Computed values

At the transition-state theory on ωB97M-V//r2SCAN+rVV10 level, the reaction MoH2(C5H5)* + H2 → MoH3(C5H5)* + H* (with that H on an atom that held the fragment) on methylated amorphous SiO2 (a model of SiOCH), with 2.8 Si-CH3 and 1.4 OH per nm², carrying the product of O-H* + MoCp2H2 → O-MoH2(C5H5)* + CpH (cell footprint 1.45 nm², gas pressure set to 10 Pa) (remark: not checked against measurements; one patch of a glass that a learned potential made; the slab may have a lower form; with estimated vibrations) shows an Arrhenius activation energy at 250 °C, relative to the adsorbed state of 1.39 eV, a base-10 logarithm of the unimolecular rate constant from the adsorbed state in s⁻¹ at 250 °C of -0.1, a log10 of the back-reaction rate constant in s⁻¹ at 250 °C of 12.0 and a log10(forward TOF / s⁻¹) at 250 °C, without the back reaction of -9.1.
At the transition-state theory on r2SCAN+rVV10 level, the reaction O-H* + Hf(NO3)4 → O-Hf(NO3)3* + HNO3 at a full inhibitor layer of (dimethylamino)trimethylsilane (bound by SiMe3(NMe2) + H* → SiC3H9* + C2H7N; 2.5 per nm²) on a-HfO2 (6.7 OH/nm²) (cell footprint 1.19 nm², gas pressure set to 10 Pa) (remark: not checked against measurements; from a constrained structure, not a true saddle; one patch of a glass that a learned potential made; with estimated vibrations) shows an Arrhenius activation energy at 250 °C, relative to the adsorbed state of 0.89 eV, a log10 of the attempt frequency for reaction from the adsorbed state in s⁻¹ at 250 °C of 10.1, a base-10 logarithm of the unimolecular rate constant from the adsorbed state in s⁻¹ at 250 °C of 1.5 and a log10 of the reaction probability per surface collision at 250 °C of -10.7.